compound; system; method; remark; result
clean Si0.5Ge0.5(100)-p(2×2) with buckled dimers; "Zn atom (in C2H5Zn; bonded to C, and to Ge of the surface) of reacted ZnEt2 (split into C2H5Zn (on Ge) and C2H5 (on Si)), adsorption density 0.82 nm⁻²"; PBEsol ΔSCF on r2SCAN+rVV10 geometries; "not checked against measurements; one random arrangement of the alloy; other products may be lower"; Zn 2p3/2 BE shift referenced to Zn bonded to 2 C in the free diethylzinc molecule -1.06 eV
hydroxylated wurtzite ZnO(0001), with 5.6 bridging OH per nm²; "surface Zn atom (bonded to 4 O; 1.3 Å below the adsorbate-free surface's top heavy atom; one of 2 alike) beside reacted HCl (split into Cl (on Zn) and H (on O)), coverage 0.92 per nm²"; r2SCAN ΔSCF on r2SCAN+rVV10 geometries; "its lab check passed, but had no case like this; the slab has an unscreened polarization field; the slab's own field lowers the top's lines by roughly 0.2 eV against the substrate's; other products may be lower"; "Zn 2p3/2 binding energy shift relative to the substrate peak 0.50 eV; initial-state component of the Zn 2p3/2 binding energy shift with respect to the substrate line 0.31 eV"
bare zinc-blende ZnS(110); "surface Zn atom (bonded to 3 S, and to N of the adsorbate; level with the adsorbate-free surface's top heavy atom) beside intact adsorbed SiMe3(NMe2), adsorption density 0.82 nm⁻²"; PBEsol ΔSCF on r2SCAN+rVV10 geometries; its lab check passed, but had no case like this; Zn 2p3/2 binding energy shift relative to the substrate peak -0.22 eV
clean 4H-SiC(11-20) surface; "Zn atom (in C2H5Zn; bonded to C, and to 2 C and 2 Si of the surface) of reacted ZnEt2 (split into C2H5Zn (on C and Si) and C2H5 (on Si)), adsorption density 0.93 nm⁻²"; r2SCAN ΔSCF on r2SCAN+rVV10 geometries; "not checked against measurements; other products may be lower"; "Zn 2p3/2 BE shift referenced to Zn bonded to 2 C in the free diethylzinc molecule -0.74 eV; initial-state part of the Zn 2p3/2 shift (relative to Zn bonded to 2 C in gaseous ZnEt2) 1.34 eV; final-state (screening) part of the Zn 2p3/2 shift (relative to Zn bonded to 2 C in gaseous ZnEt2) -2.08 eV"
HfO2(-111) (monoclinic, fluorinated, F coverage 18.3 nm⁻²); Zn atom (bonded to 2 C) of intact adsorbed ZnEt2, adsorption density 0.76 nm⁻²; HSE06 ΔSCF on r2SCAN+rVV10 geometries; "not checked against measurements; the surface is metastable, as it has a lower form; a bond of the surface opens"; Zn 2p3/2 BE shift referenced to Zn bonded to 2 C in the free diethylzinc molecule -0.30 eV